DFT results

bare W(110), reaction [C6H6N]* + Si(OH)(OtBu)3 → OH* + [C6H6N]Si(OtBu)3* (Si(OH)(OtBu)3 = tris(tert-butoxy)(hydroxy)silane) at a full inhibitor layer of aniline (bound by aniline → C6H6N* + ½ H2; 2.7 per nm²), 1.48 nm² cell by r2SCAN+rVV10 (remark: an unconfirmed saddle) => r‡(Si–N) for the reacting atoms 2.10 Å, r‡(Si–O) for the reacting atoms 1.73 Å, r‡(O–W) for the reacting atoms 2.70 Å, r‡(N–W) for the reacting atoms 3.45 Å
amorphous SiO2 with 4.1 OH per nm², carrying the product of O-H* + CoCp(CO)2 → O-Co(CO)2* + CpH, reaction Co(CO)2* + H2 → CoH(CO)2* + H* (with that H on an atom that held the fragment), 1.45 nm² cell, gas at 10 Pa by transition-state theory on r2SCAN+rVV10 (remark: not checked against measurements; a higher saddle may lie on the way; a lower path may exist; one patch of a glass that a learned potential made; other bonds change too; the precursor's own reaction is doubtful; the slab has a lower form; with estimated vibrations) => log10 of the prefactor of the reaction from the adsorbed state in s⁻¹ at 250 °C 10.8, common logarithm of the forward reaction rate coefficient (per second, from the adsorbed state) at 250 °C 4.0
clean ruthenium (101̄0) surface, reaction Hf(NMe2)4 → C8H23HfN4* + H* (by C-H scission; Hf(NMe2)4 = tetrakis(dimethylamido)hafnium) at a full inhibitor layer of aniline (bound by aniline → C6H6N* + ½ H2; 3.3 per nm²), less one molecule per cell,, in-plane cell area 0.92 nm² by rev-vdW-DF2//r2SCAN+rVV10 (remark: not checked against measurements; crowded by its periodic images; its electronic state is in doubt; r2SCAN+rVV10's magnetism here may be an artefact) => E_TS − E_IS, with the adsorbed state as initial state (IS) 0.80 eV
clean TiN(100), bis(ethylcyclopentadienyl)ruthenium adsorbed on a full inhibitor layer of butylsilane (bound by SiH3(nBu) → SiC4H11* + ½ H2; 5.6 per nm²), less one molecule per cell,, in-plane cell area 1.78 nm² by optB88-vdW//r2SCAN+rVV10 (remark: not checked against measurements) => adsorption energy for molecular (undissociated) adsorption, negative if favorable -0.84 eV
clean copper (111) surface, reaction [C6H6N]* + Si2Cl6 → Cl* + [C6H6N]Si(SiCl3)Cl2 at a full inhibitor layer of aniline (bound by aniline → C6H6N* + ½ H2; 5.4 per nm²), less one molecule per cell,, in-plane cell area 1.48 nm² by rev-vdW-DF2//r2SCAN+rVV10 (remark: not checked against measurements) => reaction energy before product desorption, relative to the separated reactants -1.36 eV
a-HfO₂ (6.7 OH/nm²), reaction O-H* + Si(nPr)Cl3 → O-Si(nPr)Cl2* + HCl (Si(nPr)Cl3 = trichloro(propyl)silane), 1.19 nm² supercell, gas pressure 10 Pa by transition-state theory on HSE06-D3(BJ)//r2SCAN+rVV10 (remark: r2SCAN+rVV10 missed its lab check on sticking probabilities; a higher saddle may lie on the way; includes a rearrangement of the surface; one patch of a glass that a learned potential made; other bonds change too; the saddle may be that of another motion) => Arrhenius activation energy for reaction from the adsorbed state (250 °C) 0.43 eV, common logarithm of the forward reaction rate coefficient (per second, from the adsorbed state) at 250 °C 9.0
a-Al₂O₃ (7.2 OH/nm²), reaction O-H* + MoO2Cl2 → O-MoO2Cl* + HCl at a full inhibitor layer of (dimethylamino)dimethyl(3,3,3-trifluoropropyl)silane (bound by SiMe2(C2H4CF3)(NMe2) + H* → SiC5H10F3* + C2H7N; 1.8 per nm²), in-plane cell area 1.11 nm² by ωB97M-V//r2SCAN+rVV10 (remark: not checked against measurements; from a constrained structure, not a true saddle; one patch of a glass that a learned potential made; the slab has a lower form) => apparent barrier (transition state vs. separated reactants) 0.41 eV, E_TS − E_IS, with the adsorbed state as initial state (IS) 0.84 eV